Computed values

Calculations on CsSrI$_{3}$ (Cmcm, No. 63) with DFT (r2SCAN) yield a shear modulus of 6 GPa and a Young's modulus of 16 GPa.
Calculations on KMnCl$_{3}$ (Imma, No. 74) with hybrid DFT (HSE06) yield a computed least direct gap of 5.63 eV.
Calculations on Ti4TaC2N3 (R-3m) with DFT (r2SCAN) yield a computed band gap of 0.00 eV.
With DFT (r2SCAN), we obtain for LiIrPbH$_{6}$ (F-43m, No. 216) a net moment of 0.00 μB per atom.